r2SCAN meta-GGA gives In2AlAs3 in I-4m2 a modulus of rigidity (G) of 33 GPa and a modulus of elasticity of 85 GPa.
r2SCAN meta-GGA gives Ni3ScSi2 in No. 191 a modulus of rigidity (G) of 99 GPa and a modulus of elasticity of 250 GPa.
r2SCAN meta-GGA gives AlSe2H in No. 6 a modulus of rigidity (G) of 8 GPa and a modulus of elasticity of 20 GPa.
r²SCAN+rVV10 gives SiNF in No. 31 a modulus of rigidity (G) of 56 GPa and a modulus of elasticity of 138 GPa.
r2SCAN meta-GGA predicts that β-tricalcium dinitride has a modulus of rigidity (G) of 41 GPa and a modulus of elasticity of 105 GPa.
r2SCAN meta-GGA gives Mg2Cs3H7 in No. 11 a modulus of rigidity (G) of 14 GPa and a modulus of elasticity of 34 GPa.
r2SCAN meta-GGA gives ZrW7 in Im-3m a modulus of rigidity (G) of 127 GPa and a modulus of elasticity of 332 GPa.
r2SCAN meta-GGA predicts that disodium peroxide (Na2O2) in No. 71 has a modulus of rigidity (G) of 28 GPa and a modulus of elasticity of 71 GPa.
r²SCAN+rVV10 gives In2TeS2 in No. 109 a modulus of rigidity (G) of 13 GPa and a modulus of elasticity of 33 GPa.
r2SCAN meta-GGA gives Li2Sc(HPO4)(PO4) in P21 a modulus of rigidity (G) of 52 GPa and a modulus of elasticity of 132 GPa.
r²SCAN+rVV10 predicts that bismuth scandium oxide (BiScO3) in No. 161 has a modulus of rigidity (G) of 44 GPa and a modulus of elasticity of 116 GPa.
r2SCAN meta-GGA predicts that Rh2La3 in No. 148 has a modulus of rigidity (G) of 11 GPa and a modulus of elasticity of 31 GPa.